First-principles data

We ran HSE06@PBE on La_Y in YAuO2 (yttrium gold oxide) (#194) (1 of 8 replaced) and found that its computed widest gap near the Fermi level is 3.409 eV and its computed gap between filled and empty levels is 3.409 eV.